Simulation summary

PET-MAD-S 1.6+D3(BJ) (machine-learned potential) run on hexagonal Ge2Sn in No. 187, +2% biaxial strain in the (0001) plane finished: volume = 28 Å³/atom
PBEsol run on Pb2NiN2 in I4/mmm finished: volume = 17 Å³/atom